When ordered NaBr0.75Cl0.25 (Pm-3m) (ε_biax = +1% in the (001) plane) is calculated with DFT (PBEsol), the atomic volume is 25.3 A^3/atom.

When NbTi3O8 (P2/m) (ε_biax = +1% in the (010) plane) is calculated with vdW-DF-cx, the atomic volume is 10.9 A^3/atom.